LDA predicts that the (0001) surface of alpha-quartz GeO2 (P3221) (5.8 Å film) has an electron affinity of 6.6 eV.

HSE06 predicts that the neutral Bi vacancy (V_Bi) in a sheet of bismuth indium bromide (BiInBr₆) (32-atom simulation cell, biaxially strained in-plane by +2.4%) has an electron affinity of 5.6 eV.

MACE-MPA-0 (machine-learned potential) gives a (112̄0) slab of hexagonal ordered Ta₀.₅Nb₀.₅C (No. 187) (9.2 Å slab) a surface energy of 2.2 J/m2.

HSE06@PBE gives a (110) slab of thortveitite-type magnesium diarsenate (15.5 Å slab) (remark: doubtful: the cells may differ in a second way, such as a distortion that only some of them made, so their differences needn't come from the stated change) a calculated smallest direct gap of 5.040 eV.

PBEsol gives a (111) slab of cubic intermetallic Mg₃Sc (No. 221) (7.8 Å slab) a work function of 3.7 eV.

LDA gives a (010) slab of monoclinic CGeSi₂ (No. 8) (8.5 Å slab) an ionization energy of 5.1 eV.

PBE+D3(BJ) gives a (110) slab of zincblende gallium(III) nitride (No. 216) (4.8 Å slab) an electron affinity of 4.3 eV. As measured, GaN (P63mc) has an electron affinity of 4.11 eV.

WC predicts that the (010) surface of Ga2Al2P3As (Cm) (7.8 Å film) has an ionization energy of 5.5 eV.

r2SCAN gives a (112̄0) slab of rhombohedral CMgSSn (No. 160) (5.7 Å slab) an electron affinity of 3.3 eV.

r2SCAN+D3(BJ)-ATM predicts that ferroelectric orthorhombic hafnium dioxide has a formation energy of -3.8 eV/atom. In the lab, HfO2 (phase not stated) shows a formation enthalpy of -1113.7 kJ/mol, or -3.8476 eV/atom.

r2SCAN predicts that a substitutional B atom (B_C) in cubic carbon (No. 206) (1 of 32 replaced) has a lattice constant a of 4.485 Å, a mean distance from the doped site to its 4 nearest neighbours of 1.633 Å and a change in volume per atom of 0.839 %.

PET-OMat-S (machine-learned potential) predicts that monoclinic CoGePtSi (No. 4) (remark: without LO-TO splitting) has a highest zone-center phonon frequency of 375 cm-1.

LDA gives a Mo-on-Re substitution (Mo_Re) in hexagonal rhenium diboride (doped with 12.5% molybdenum) a density of states within about 0.4 eV of the Fermi level of 0.235 states/eV per atom.

PBE gives a (101) slab of tetragonal strontium nickel arsenide (SrNi₂As₂) (No. 139) (11.6 Å slab) a work function of 4.4 eV.

r2SCAN+D3(BJ) predicts that a (112̄0) slab of trigonal ordered ZnS₀.₅Se₀.₅ (No. 156) (5.8 Å slab) has a surface energy of 0.6 J/m2.

r2SCAN predicts that a neutral Si-on-Ge antisite (3-fold site) in SnSi5C4Ge2 (P3m1) (36-atom cell) has a density of states within about 0.4 eV of the Fermi level of 0.145 states/eV per atom.

HSE06 predicts that the (100) surface of Cd2ZnS2Se (Imm2) (8.1 Å film) has a calculated smallest direct gap of 2.825 eV.

PBE gives a (110) slab of B2 cobalt monoaluminide (No. 221) (12.1 Å slab) a surface energy of 2.1 J/m2.

rev-vdW-DF2 gives an atomically thin sheet of Janus PtSSe (No. 156) (layer count 4) (remark: doubtful) a work function of 5.7 eV.

PBE+D3(BJ) predicts that a (111) slab of cubic ordered Mg₀.₂₅Cd₀.₇₅ (No. 221) (7.7 Å slab) has a density of states within about 0.2 eV of the Fermi level of 0.503 states/eV per atom.

PBE+rVV10L gives rhombohedral ordered FeSn₀.₁₂₅Ge₀.₁₂₅Si₀.₇₅ (No. 146) (remark: doubtful: it includes the strain energy of another functional's geometry) a formation energy of -0.3 eV/atom.

PBEsol gives a (110) slab of tetragonal intermetallic TiAuCu₂ (No. 123) (4.5 Å slab) a mean distance to the nearest neighbour of 2.545 Å, a distance between the film's outermost nuclei of 2.460 Å and a shortest distance between two atoms of 2.509 Å.

r2SCAN predicts that orthorhombic ordered In₀.₇₅Ga₀.₂₅Sb₀.₅P₀.₅ (No. 35) has a formation energy of -0.3 eV/atom.

PET-OMat-S (machine-learned potential) gives cubic nickel monosulfide (No. 225) a formation energy of -0.2 eV/atom. Experiment gives NiS (α) a formation enthalpy of -82 kJ/mol, or -0.425 eV/atom.